Formula & Space group & Method & Cell volume per atom [Å³/atom] \\
\hline
tetragonal Ga3Sr2Zn5 & P4mm & r2SCAN & 20 \\
PbSn3 & P-4m2 & r2SCAN+rVV10 & 36 \\